Simulation summary

Within LDA (VWN), a (010)-oriented surface of MoRuAl₄ in Cmmm, #65 (4.2 Å film) is found to have a density of states within about 0.2 eV of the Fermi energy of 0.161 states/eV per atom.

InGa₃Se₄Te₄ in P1, #1 was studied in BLYP, where its me* equals 0.22 m_0.

CaSn₂S₅ in Pmmn, #59 was studied in r2SCAN+D3(BJ), where its theoretical direct band gap equals 1.611 eV.

Within DFT (LDA), a (010)-oriented surface of RhAsS in Pca2₁, #29 (5.8 Å film) (remark: doubtful: it includes the strain energy of another functional's geometry) is found to have a surface energy per unit area of 1.6 J/m2.

Li substituting for Au in Be12Au in I4/mmm (1 in 4) was studied in DFT-HSE06, where its density of states within about 0.4 eV of the Fermi energy equals 0.197 states/eV per atom.

Within DFT-r2SCAN, Y₄N₂STeSe in Cm, #8 is found to have a median of the energy distribution of optical transitions of 5.513 eV and a mixing energy relative to Y₄N₂STe₂ and Y₄N₂SSe₂ in the C2/m structure of 7.722 meV per atom.

A Va_P (q = 0) center (site 1 of 2) in Ga₆N₃P₂As in Pm, #6 (24-atom cell) was studied in r2SCAN+D4, where its density of states within about 0.4 eV of the Fermi energy equals 0.121 states/eV per atom.

L13 Pt₃Cu was studied in DFT-PBEsol, where its density of states within about 0.4 eV of the Fermi energy equals 0.958 states/eV per atom.